DFT results

r²SCAN on r²SCAN+rVV10 geometries gives one H2 molecule in low-density a-SiO2 (one amorphous cell, at its Si9O9 ring bottleneck, nearest atom 2.68 Å from the center in the gas-free matrix, minimum penetrant–matrix distance H–O 2.52 Å) (remark: not checked against measurements; the glass is a bond-switching model; one of the path's saddles is unconfirmed, so the barrier may be too low) a permeation activation energy E_P (maximum along the most favorable pathway through the glass, measured from the free gas) of 0.05 eV and a percolation barrier for diffusion through the glass, measured from the deepest site of 0.09 eV.
PBE0-D3(BJ) on r²SCAN+rVV10 geometries gives one Kr atom in amorphous porous organosilicate (SiCOH) with a 2:3 molar ratio of methyl groups to silicon (Si27C18O45H54 structural model) (single-cell bottleneck, center-to-nearest-atom distance 3.04 Å in the pristine glass, closest approach 3.08 Å between Kr and H) (remark: not checked against measurements; the glass is a bond-switching model; what the saddle joins is unconfirmed; a lower path may be missing; the top is approximate, as no saddle converged) a permeation activation energy E_P (maximum along the most favorable pathway through the glass, measured from the free gas) of -0.13 eV and a percolation barrier for diffusion through the glass, measured from the deepest site of 0.09 eV.
PBE0-D3(BJ) on r²SCAN+rVV10 geometries gives one CH4 molecule in amorphous phosphosilicate with a 1:8 phosphorus-to-silicon atom ratio (represented by Si32P4O74) (in the ring of 9 Si, 1 P and 10 O forming one cell's limiting constriction, whose centre lies 2.12 Å from the nearest atom of the undistorted network, shortest contact 2.07 Å for H···O) (remark: not checked against measurements; the glass is a bond-switching model) a permeation activation energy E_P (maximum along the most favorable pathway through the glass, measured from the free gas) of 1.28 eV and a percolation barrier for diffusion through the glass, measured from the deepest site of 1.64 eV.
PBE0-D3(BJ) on r²SCAN+rVV10 geometries gives one CO2 molecule in Si4O5N2 glass (remark: not checked against measurements; a learned potential made the glass; for the intact gas, which may also react with the glass) a median permeation barrier over 5 cells (highest point on the lowest-barrier path through the glass, relative to the free gas) of 1.58 eV and a diffusion energy barrier ΔE_diff (top of the easiest pathway through the glass, with the lowest-energy site as zero), median value for 5 cells of 2.03 eV.
rev-vdW-DF2 on r²SCAN+rVV10 geometries gives one He atom in a-SiN:H ([H] = 20 at.%, cell composition Si44N62H26) (in one cell's bottleneck window, ringed by 9 silicon and 9 nitrogen atoms, centered 1.5 Å from the nearest atom of the unperturbed matrix, closest approach 1.73 Å between helium and hydrogen) (remark: not checked against measurements; the glass is a bond-switching model) a permeation activation energy E_P (maximum along the most favorable pathway through the glass, measured from the free gas) of 0.52 eV and a percolation barrier for diffusion through the glass, measured from the deepest site of 0.50 eV.
r²SCAN+rVV10 gives one Ar atom in amorphous hydrogenated silicon carbide (a-SiC:H) containing 42 at.% hydrogen (Si40C44H60 model) (in one cell's bottleneck window, ringed by 12 silicon and 12 carbon atoms, centered 1.4 Å from the nearest atom of the unperturbed matrix, closest approach 2.23 Å between argon and hydrogen) (remark: not checked against measurements; the glass is a bond-switching model) a permeation activation energy E_P (maximum along the most favorable pathway through the glass, measured from the free gas) of 2.39 eV, a percolation barrier for diffusion through the glass, measured from the deepest site of 2.04 eV and a ΔE_ZPE for the barrier to permeation of 0.03 eV.
r²SCAN+rVV10 predicts that one He atom in organosilicate glass (SiCOH) with CH3/Si = 1/3 (Si30C10O55H30 model) (remark: not checked against measurements; the glass is a bond-switching model; in some cells the top is approximate, as no saddle converged, or what the saddle joins is unconfirmed) has a median permeation barrier over 5 cells (highest point on the lowest-barrier path through the glass, relative to the free gas) of 0.11 eV, a ZPE-corrected E_a for permeation (energy maximum on the lowest-barrier route through the amorphous solid, relative to the free gaseous permeant, median of 5 cells) of 0.14 eV, a diffusion energy barrier ΔE_diff (top of the easiest pathway through the glass, with the lowest-energy site as zero), median value for 5 cells of 0.15 eV and a ZPVE-corrected diffusion energy barrier (top of the easiest percolation path through the glass, lowest-energy site taken as zero, median over 5 cells) of 0.17 eV.
rev-vdW-DF2 on r²SCAN+rVV10 geometries gives one He atom in amorphous Si28B6P4O75 (BPSG, 3 B : 2 P : 14 Si) (at the bottleneck of one simulation cell, in a ring of 7 Si, 1 B, 3 P and 11 O atoms, centered 2.42 Å from the nearest atom of the unperturbed glass, shortest contact He–O 2.48 Å) (remark: not checked against measurements; the glass is a bond-switching model) a permeation activation energy E_P (maximum along the most favorable pathway through the glass, measured from the free gas) of 0.14 eV and a percolation barrier for diffusion through the glass, measured from the deepest site of 0.19 eV.